Computed values

compound & space group & case & functional & result \\
\hline
Rb2CuAuCl2Br4 & I4/mmm & S substituting for Br, 1 in 12 & HSE & calculated largest eigenvalue gap in the neighborhood of the Fermi level 1.817 eV; calculated highest occupied to lowest unoccupied eigenvalue gap 1.025 eV; net μ$_{spin}$ per cell 1 μB; maximum spin magnetic moment on a single atom 0.576 μB \\
RbC & Pnma, #62 & - & GGA-PBEsol & calculated E$_g$ 3.50 eV \\